Calculated properties

cleavage of hydrogen from surface-bound CHCHCHCHCH, with CHCHCCHCH and H both staying adsorbed, on NiSi2(111) terminated by silicon / harmonic transition-state theory on RPBE//rev-vdW-DF2 / log10 of the forward rate constant in s⁻¹ (200 °C): 2.7 / log10 of the forward rate constant in s⁻¹ (300 °C): 4.5 / log10 of the forward rate constant in s⁻¹ (400 °C): 5.8 / log10 of the backward rate constant in s⁻¹ (300 °C, per site at unit coverages): 3.1
clean m-HfO2(-111), surface O atom (bonded to 2 Hf, and to Si of the adsorbate; 0.1 Å above the adsorbate-free surface's top heavy atom) beside reacted SiMe2(NMe2)2 (split into C4H12NSi (on Hf and O) and C2H6N (on Hf)), surface concentration Γ = 0.76 nm⁻² / HSE06 ΔSCF on r²SCAN+rVV10 geometries (remark: its lab check passed, but had no case like this; other products may be lower) / core-level O 1s binding energy (from the vacuum level of the adsorbate-free surface, calibrated to one measured line): 536.37 eV / core-level O 1s binding-energy shift (relative to the substrate's own line): 0.89 eV
gas-phase reaction [W(NH2)5]2 → 2 W(NH2)5 / a collision-limit estimate on PBE0-D3(BJ) (remark: not checked against measurements; a ground state's spin is unsure; at the collision or kT/h limit) / log10 of an upper bound on the high-pressure rate constant in s⁻¹ (200 °C): 13.0
B3 AlAs, vanadium on the aluminum site, neutral charge state, spin magnetic moment 2 μ_B / PBEsol / on-site force constant of V (in any direction): 11.5 eV/Å²
a-In–Ga–Zn–O with cation ratio In:Ga:Zn = 3:1:1, In atom (bonded to 6 O at 2.10 to 2.31 Å), quenched, defect-free, sample ID 1 / r²SCAN with semicore states (remark: such values missed their lab check, which had only other elements; a learned potential made the glass; the sign means little, as η is near 1) / quadrupole coupling C_Q of ¹¹⁵In: -168 MHz
extra H atom at an interstitial site near the amorphous Al2O3/amorphous InGaZnO4 interface, 2.1 Å inside a-InGaZnO4 from interface 1, coordinated by 1 O (q = +1) or 1 Zn (q = -1) / HSE06 (remark: one site in one model; this method missed its lab check) / isotropic H-1 hyperfine coupling of the atom with the most spin (charge state 0): 1279.0 MHz
the gas-phase dissociation SrCp⁺ → Sr⁺ + Cp / ωB97M-V//ωB97X-D3(BJ) (remark: not checked against measurements) / dissociation energy at 0 K: 3.85 eV
amorphous Si3N4 with 4.3×10¹⁴ cm⁻² NH2 and 4.3×10¹⁴ cm⁻² NH, reaction N-H* + RuCp2 → N-Ru(C5H5)* + CpH (RuCp2 = bis(cyclopentadienyl)ruthenium) at a full inhibitor layer of acetylacetone (enol) (bound by Hacac + NH2* → C5H7O2* + NH3; 3.4 per nm²), 1.16 nm² supercell / r²SCAN+rVV10 (remark: not checked against measurements; from a constrained structure, not a true saddle; its edge-sharing tetrahedra may be unusually reactive; one patch of a glass that a learned potential made; the slab has a lower form) / transition-state energy (relative to the separated reactants): 5.62 eV / activation barrier (from the adsorbed state): 6.26 eV / shift of the transition-state energy by the inhibitor (inhibited less uninhibited surface, each at its best site): 3.86 eV
a parallel bilayer of WSi2N4 sliding from AbBcBbA BcCaCcB to AbBcBbA CaAbAaC stacking, sites lettered from the bottom, anions in capitals / LDA (remark: not checked against measurements) / energy of a shear domain wall (Frenkel-Kontorova model): 1.475 eV/nm / energy of a tensile domain wall (Frenkel-Kontorova model): 2.480 eV/nm / width of a tensile domain wall (Frenkel-Kontorova model): 13.46 nm
the aqueous cleavage of the Si-O bond of Si(OH)3-OSi(OH)3 (a cluster model of SiO2) by OH⁻, 2 further explicit waters, etchant at 1 mol/L, associative path / LC-ωPBE-D3(BJ)/SMD//B3LYP-D4 (remark: this method missed its lab check) / Gibbs energy barrier at 25 °C (largest rise from the reactants or any minimum reached first): 43.2 kJ/mol / log10 of the Eyring rate per bond in s⁻¹ (25 °C, 1 mol/L of etchant): 5.2
unpassivated, adsorbate-free Si(001) surface, 2×1, reaction PH3(g) → PH2* + H* (dissociative adsorption; PH2 goes to the Si atom and H to the Ge atom) at the two atoms of one dimer (bare Si and bare Ge), 2.36 nm² surface cell / RPBE//r²SCAN+rVV10 (remark: not checked against measurements) / adsorption energy before reaction (negative if bound): -0.75 eV / reaction energy (from the separated reactants to the product): -1.24 eV
gaseous HfCl3(SMe), name: trichloro(methanethiolato)hafnium / ωB97M-V//ωB97X-D3(BJ) / S 3p share of the orbital emptied by vertical ionization: 79 % / Hf 5d share of the orbital emptied by vertical ionization: 7 % / Cl 3p share of the orbital emptied by vertical ionization: 6 % / H 1s share of the orbital emptied by vertical ionization: 5 % / root-mean-square radius of the orbital emptied by vertical ionization: 1.6 Å
extra H atom at an interstitial site near the amorphous Al2O3/amorphous SiO2 interface, 3.5 Å inside a-SiO2 from interface 2, coordinated by 1 O (q = +1) or 2 Al (q = -1) / HSE06 (remark: one site in one model; its depth differs with its charge) / net spin moment (charge state +1): 0.00 μB / length of the H atom's shortest bond, to O (charge state +1): 1.022 Å / intrinsic atomic orbital (IAO) charge of the H atom (charge state +1): 0.38 e
B3 (zinc blende) Al0.67Sc0.33N substitutionally doped with 2.08 cation% Ca and 2.08 anion% O, 0 GPa, Al31Sc16CaN47O quasirandom supercell, single configuration / HSE06 on r²SCAN+rVV10 geometries (remark: this method missed its lab check) / computed band gap (counting any defect levels): 3.67 eV
Si-Si scission by HCl(aq) (Si model cluster: Si(SiH3)(OH)2-SiH3), 3 additional explicit water molecules, 1 M preassociated etchant, direct pathway without adduct formation / ωB97M-V/SMD//B3LYP-D4 (remark: this method missed its lab check) / Gibbs energy barrier at 25 °C (largest rise from the reactants or any minimum reached first): 106.4 kJ/mol / log10 of the Eyring rate per bond in s⁻¹ (25 °C, 1 mol/L of preassociated etchant): -5.9
amorphous SiO2 with 4.1 OH per nm², RuO4 adsorbed on a full inhibitor layer of butanoic acid (bound by nPrCOOH + OH* → C4H7O2* + H2O; 3.4 per nm²), 1.45 nm² cell, gas at 10 Pa / transition-state theory on optB88-vdW//r²SCAN+rVV10 (remark: not checked against measurements; one patch of a glass that a learned potential made; the slab has a lower form; with estimated vibrations) / log10 of the equilibrium fractional coverage by the intact molecule, ignoring reactions (250 °C): -6.5